When HgZnSTe in P3m1, no. 156 (under biaxial strain of +0.75% in the (0001) plane) is calculated with r²SCAN, the length of lattice vector a is 4.295 Å, the length of lattice vector c is 13.81 Å, the D_calc is 6.409 g/cm3, the mean NN distance is 2.538 Å, the minimum first-shell coordination distance d_min of Hg is 2.560 Å and the longest center-to-vertex distance in the Hg coordination polyhedron is 2.825 Å. We ran GGA-PBE on TlIn in R-3m, no. 166 and found that its length of lattice vector a is 3.454 Å, its length of lattice vector c is 16.95 Å, its D_calc is 9.082 g/cm3 and its mean NN distance is 3.454 Å. We ran PBE+U on Fe3PO4F3 in R3 and found that its length of lattice vector a is 12.66 Å and its length of lattice vector c is 4.156 Å. When Pb3NbZr2O9 in Cmmm, no. 65 (pressure: 12 GPa) is calculated with r²SCAN, the length of lattice vector a is 5.741 Å, the b is 17.16 Å, the length of lattice vector c is 4.040 Å, the D_calc is 8.687 g/cm3, the mean NN distance is 2.158 Å and the mean distance between the niobium site and the 6 closest atoms is 1.985 Å. We ran GGA-PBE on Dy2Sm2Mn13C4 in Cmmm and found that its length of lattice vector a is 12.32 Å, its b is 12.52 Å and its length of lattice vector c is 3.923 Å. In the lab, unstrained NaMo3Se3 (P63/m) shows a = 8.65 Å. When NaMo3Se3 in P6_3/m, no. 176 (under biaxial strain of -1% in the (11-20) plane) is calculated with GGA-PBE, the length of lattice vector a is 8.785 Å, the length of lattice vector c is 4.465 Å, the D_calc is 6.036 g/cm3, the mean NN distance is 2.726 Å, the minimum first-shell coordination distance d_min of Na is 3.251 Å and the longest center-to-vertex distance in the Na coordination polyhedron is 3.680 Å. We ran r²SCAN on Cd3ZnSe2Te2 in Cm, no. 8 (-2% uniaxial deformation along [001]) and found that its length of lattice vector a is 14.68 Å, its b is 4.437 Å, its length of lattice vector c is 7.498 Å, its D_calc is 5.648 g/cm3, its mean NN distance is 2.609 Å and its minimum first-shell coordination distance d_min of Cd is 2.659 Å. When HfAl3 (I4/mmm) is measured, the density is 6.31 g/cm³ (X-ray). When L12 HfAl3 in Pm-3m is calculated with GGA-PBEsol, the length of lattice vector a is 4.062 Å, the D_calc is 6.430 g/cm3 and the mean NN distance is 2.872 Å.